DFT results

| formula | symmetry | case | functional | result |
|---|---|---|---|---|
| AgSn | Cmcm | - | r2SCAN meta-GGA | average DOS within approximately ±0.2 eV of the Fermi level 0.360 states/eV per atom; average electron speed at the Fermi level 10.42 10⁵ m/s; directionally averaged bare plasma frequency 7.566 eV; mean ρ_0 × λ over crystal directions 10.49 10⁻¹⁶ Ω m² |
| orthorhombic hafnium zirconate (HfZrO4) | #59 | +0.75% shear deformation between [010] and [100] | HSE06+BSE | refractive index n at 589 nm with electron-hole interaction 2.305 |
| orthorhombic TiIrAuCu | #47 | lattice fixed to that of TiIrRhCu | SOGGA11 | average DOS within approximately ±0.2 eV of the Fermi level 0.788 states/eV per atom; average electron speed at the Fermi level 2.817 10⁵ m/s |
| trigonal Ga2AlN3 | #156 | [0001] axis strained uniaxially by +3% | PET-MAD-S 1.6 (machine-learned potential) | energy relative to the unstrained structure 11.87 meV atom⁻¹; uniaxial stress (tension positive) 11.46 GPa |